Computed values

Compound, Symmetry, Case, Method, Remark, Result, measured
W, Pm-3n, "(311) surface, 5.9 Å film", spline MEAM (force field), -, E_surf 3.20 J/m², "W (bcc, Im-3m): mean surface energy 2.8 J/m²"
fergusonite NbYO4, C2/c, "Pd dopant on a Nb site, 1/8 substitution", DD-RSH-CAM, -, calculated energy of the lowest unoccupied state relative to the highest occupied state 2.615 eV; total magnetization of the cell 1 μ_B; largest local spin magnetic moment μ_spin 0.262 μ_B, -
MgScNO, P4/mmm, "Y substituting for Sc, 1 in 8", SCAN0, -, calculated maximum bandgap in the neighbourhood of the Fermi energy 2.954 eV; calculated energy of the lowest unoccupied state relative to the highest occupied state 2.954 eV, -
Zr4WZn3, P4/mmm, "(110) surface, 7.1 Å film", DFT-PBEsol, -, vacuum work function 4.20 eV, -
Am, I4/mmm, "neutral C interstitial, calculated in a cell of 32 atoms", DFT (LDA), -, electronic density of states near the Fermi level (within about 0.4 eV) 2.207 states/eV per atom; spin polarization near the Fermi level 0.03 %; total magnetization of the cell 0.405 μ_B; largest local spin magnetic moment μ_spin 6.062 μ_B, -
CuMoTi6, I4/mmm, "(100)-oriented surface, 8.6 Å thick film", DFT-r2SCAN, -, average nearest-neighbor distance ⟨dNN⟩ 2.608 Å; height difference between the highest and lowest nuclei in the film 6.333 Å; shortest interatomic distance 2.501 Å, -
BiCuBa, I4_1md, "(100)-oriented surface, 9.4 Å thick film", MACE-MPA-0 (machine-learned potential), -, E_surf 0.59 J/m², -
Cu5PdY6, Cmmm, "(010)-oriented surface, 14.6 Å thick film", BEEF-vdW, -, electronic density of states near the Fermi level (within about 0.2 eV) 0.801 states/eV per atom, -
TiMoSi4, C2/m, -, DFT-HSE06, doubtful: it includes the strain energy of another functional's geometry, ΔHf -0.35 eV per atom, -
Pb2Sn2Te3Se, Cm, -, GW (G₀W₀@r²SCAN), -, calculated band gap Eg 0.55 eV, -
Rh3Cu4, I4/mmm, "(110) surface, 9.4 Å film", SCAN+rVV10, -, electronic density of states near the Fermi level (within about 0.2 eV) 1.242 states/eV per atom, -
InCu5, Cmmm, "(100)-oriented surface, 5.7 Å thick film", r²SCAN+SOC, -, E_surf 1.38 J/m², -
RhPt3Pd3, R-3, "(0001) surface, 9.0 Å film", r²SCAN+SOC, -, electronic density of states near the Fermi level (within about 0.2 eV) 1.790 states/eV per atom, -
Pt2Rh4Sc2B, I4/mmm, "C dopant on a B site, 1/4 substitution", r²SCAN+rVV10, -, electronic density of states near the Fermi level (within about 0.4 eV) 0.599 states/eV per atom, -
Cr, Pm-3n, "Mg substituting for Cr (12-fold site), 3.12% Mg", DFT-HSE06, -, electronic density of states near the Fermi level (within about 0.4 eV) 0.519 states/eV per atom, -
V3Te, Pm-3n, -, SCAN, -, electronic density of states near the Fermi level (within about 0.4 eV) 0.618 states/eV per atom, -
In5NiPd4, P4/mmm, -, r²SCAN+rVV10, -, ΔHf -0.49 eV per atom, -
Au2K3RbP2, Pm, "Ba dopant on a K site (site 2 of 3), 1/12 substitution", DFT-HSE06, -, calculated maximum bandgap in the neighbourhood of the Fermi energy 1.369 eV; calculated energy of the lowest unoccupied state relative to the highest occupied state 0.000 eV, -
Fe3Co2Ni2, R3m, "(11-20) surface, 6.2 Å film", DFT-r2SCAN, -, net magnetic moment μ 2.04 μ_B/atom, -
K2NiF4-type Ca2SiO4, I4/mmm, "V substituting for Si, 1 in 9", DFT-PBEsol, -, total magnetization of the cell 1 μ_B; largest local spin magnetic moment μ_spin 0.777 μ_B, -
BiAlS2, C2/m, "Sn dopant on an Al site, 1/8 substitution", DFT-r2SCAN, doubtful, substitutional energy 2.39 eV, -
NiAs-type SnIr, -, "Bi dopant on an Ir site, 5.56% Bi-doped", DFT-PBEsol, -, electronic density of states near the Fermi level (within about 0.4 eV) 0.464 states/eV per atom, -
Al2Ta3C, P4_132, "Sc dopant on a Ta site, 1/12 substitution", DFT-PBEsol, -, substitutional energy 0.06 eV, -
Ga2CdZn2La2, C2/m, -, SevenNet-0 (machine-learned potential), -, B0 58 GPa, -
Pd3Ir2, R-3m, "(10-11)-oriented surface, 7.1 Å thick film", DFT-HSE06, -, vacuum work function 5.08 eV, -
CsIBr, Cm, -, DFT-PBEsol, -, B0 8 GPa, -
Mg4Au2In, R-3m, "(10-11) surface, 4.0 Å film", DFT-PBEsol, doubtful, electronic density of states near the Fermi level (within about 0.2 eV) 0.464 states/eV per atom, -
Al2GaP2As, I-4m2, "Pb dopant on an Al site, 25% Pb-doped", DFT-PBEsol, -, calculated maximum bandgap in the neighbourhood of the Fermi energy 0.339 eV; calculated energy of the lowest unoccupied state relative to the highest occupied state 0.000 eV, -
WGe2, -, "(101) film, about 12 Å thick, with As for the outermost Ge", DFT-HSE06, -, electronic density of states near the Fermi level (within about 0.2 eV) 0.222 states/eV per atom, -
V4SO7, Imm2, two solute atoms near each other, DFT-HSE06, doubtful: it includes the strain energy of another functional's geometry, binding energy Eb of the defect pair (negative for attraction) 0.868 eV, -
GaNb2Ti2C3, P6_3/mmc, "Zr dopant on a Ti site, 25% Zr-doped", DFT-HSE06, -, electronic density of states near the Fermi level (within about 0.4 eV) 0.363 states/eV per atom, -
Cd3PbS4, Pm, "neutral Cd vacancy (site 1 of 3), 32-atom supercell, referenced to the pure elements", DFT-HSE06, -, ΔEf 3.45 eV, -